First-principles data

PBEsol run on ZnMgPb2Te4 (space group Pmmm, No. 47) finished: near-Fermi-level density of states (DOS, window half-width ≈ 0.2 eV) = 0.227 states/eV per atom
r²SCAN-L run on L12 Pt3Pu (remark: doubtful: the cell isn't fully relaxed) finished: near-Fermi-level density of states (DOS, window half-width ≈ 0.2 eV) = 2.054 states/eV per atom, ⟨vF⟩ = 1.120 10⁵ m/s, spin polarisation of the electronic states near the Fermi level = 82.43 %, maximum site-projected spin moment = 4.545 Bohr magnetons
r²SCAN run on Co3Ru (space group P4/mmm, No. 123), on the lattice of MnCo3 finished: near-Fermi-level density of states (DOS, window half-width ≈ 0.2 eV) = 0.884 states/eV per atom, spin polarisation of the electronic states near the Fermi level = -49.83 %, maximum site-projected spin moment = 2.152 Bohr magnetons
PBEsol run on MoSeTe (space group P3m1, No. 156), on the lattice of MnSeTe finished: near-Fermi-level density of states (DOS, window half-width ≈ 0.2 eV) = 0.573 states/eV per atom, ⟨vF⟩ = 1.725 10⁵ m/s